Computed values

CaMn2As2 (P-3m1) by r²SCAN (remark: not the ground state; without LO-TO splitting) → highest phonon wavenumber at q = 0 (without LO–TO splitting) 209 cm^-1
Cr4N (Cmmm) by HSE06 (remark: without LO-TO splitting) → highest phonon wavenumber at q = 0 (without LO–TO splitting) 616 cm^-1
Rb2CaThSe4 (P2/m) by r²SCAN (remark: without LO-TO splitting) → highest phonon wavenumber at q = 0 (without LO–TO splitting) 203 cm^-1
ordered In1.5Ga0.5S1.5Se1.5 (R3), -3% biaxial strain parallel to (0001) by r²SCAN (remark: without LO-TO splitting) → highest phonon wavenumber at q = 0 (without LO–TO splitting) 307 cm^-1
Al5N2P2As (Imm2) by r²SCAN+D4 (remark: without LO-TO splitting) → highest phonon wavenumber at q = 0 (without LO–TO splitting) 608 cm^-1
La2LuAlO6 (P21/c) by PBEsol (remark: without LO-TO splitting) → highest phonon wavenumber at q = 0 (without LO–TO splitting) 676 cm^-1
Ba3Al2MoO9 (P-3m1), at 2 GPa by r²SCAN (remark: without LO-TO splitting) → highest phonon wavenumber at q = 0 (without LO–TO splitting) 756 cm^-1
Cu2ThSb2 (P-3m1) by PET-OMat-S (machine-learned potential) (remark: without LO-TO splitting) → highest phonon wavenumber at q = 0 (without LO–TO splitting) 202 cm^-1